Computed values

Rb2SiF6 (Fm-3m) / r²SCAN, of the electrons alone, at long wavelengths / refractive index n: 1.373 / birefringence δ: 0.000; vs observed: refractive index 1.3534 (at 589 nm)
cubic calcium hexafluorozirconate / r²SCAN, of the electrons alone, at long wavelengths / refractive index n: 1.378 / birefringence δ: 0.000